DFT results

[HSE06 on r2SCAN geometries] Zn2SnO4 (P4122) with Ta on 25% of the Sn sites (3.1×10²¹ cm⁻³), periodic array of neutral dopants, at the undoped r2SCAN lattice, no spin-orbit coupling (remark: not checked against measurements): rigid-band EF − E_CBM of the pure host at equal electron concentration = 1.938 eV, Fermi-level density of states N(EF) for the same number of electrons in rigid host bands = 3.4e+21 per eV per cm³
[PBEsol] perovskite-phase BaTiO3 with 2 nitrogen substituted for oxygen and 1 oxygen vacancy for every 8 formula units, stress-free P1 cell, most stable ordering found, pseudocubic frame with a ≤ b ≤ c (remark: not checked against measurements; includes local shifts around the defects): mean Ti polar displacement along the a axis = 0.014 Å, mean polar displacement Δ_Ti along b = 0.114 Å, avg. Ti polar shift ∥ c = 0.095 Å
[HISS] beta-Si3N4 in P63/m, hexagonal, B incorporated on the Si sublattice neighboring a Si-on-N antisite defect, N site in a shell of 3 Si, mean radius 1.73 Å, charge states +2 and +1 with net moments of 0 μB and 1 μB respectively (remark: this method missed its lab check): (2+/+) defect level above the top of the valence band = 1.99 eV, (2+/+) defect level below the bottom of the conduction band = 4.63 eV
[optB88-vdW//rev-vdW-DF2] Ir(cyclo[C(CH2)CHCHCHCH])* → Ir* + cyclo[C(CH2)CHCHCHCH]* on Ir(211) with 3.7 O/nm² preadsorbed, supercell area of 1.09 nm² (remark: the same calculation in rev-vdW-DF2 missed its lab check on clean surfaces' barriers; the barrier may be far too high, as the path may not begin at the reactant's lowest pose; the layer rearranges into a higher form than its reference, and a lower one may exist; the clean surface was searched harder than the layer; DFT didn't follow the whole path; it binds differently on the clean surface): ΔΔE_TS (covered − clean, each vs. gas phase) = 1.64 eV
[rev-vdW-DF2] adsorbed HN(CH3)2 on the Al-terminated ZrAl3(110) slab in the D0₂₃ structure (remark: this method missed its lab check): adsorption energy (negative values indicate binding) = -1.24 eV, ΔE_form with CH4, NH3 and H2 gases as the energy reference = 0.65 eV
[HSE06] anatase TiO2 in I41/amd, N on O's site, net spin 1 μB at charge +2 and 0 μB at charge +1, in a metastable form at charge +2 (remark: one charge is never the lowest (negative U); the host also self-traps holes; such barriers missed their lab check, and real ones can be far lower): Eb (Marcus), hole capture, q = +1 = 0.27 eV
[PBEsol] a single Ta adatom on Rh(110) (remark: the same calculation in r2SCAN+rVV10 missed its lab check on metal adatoms; the adatom is metastable, as it's lower once it enters or rearranges the surface): adatom adsorption energy E_ads (gas-phase atom as zero, negative if bound) = -9.478 eV
[r2SCAN] amorphous Ga-Zn oxide (Ga:Zn = 2:1), O atom (bonded to 2 Ga and 1 Zn; 2.37 Å from the defect) at interstitial H (charge -1; as a hydroxyl; nearest metals Ga at 2.4 Å, Ga at 2.5 Å, Ga at 2.6 Å, Ga at 2.8 Å and Zn at 3.0 Å) (remark: not checked against measurements; a learned potential made the glass; metals trap two of the electrons; includes a lasting rearrangement of the glass; without the cell's charged background, about 0.2 eV higher per unit of positive charge; with the core hole its sign may differ): O 1s binding energy shift in the initial-state approximation, relative to the O mean in the pristine film = -0.51 eV, O 1s binding energy shift without final-state effects, relative to the same atom in the absence of the defect = -0.21 eV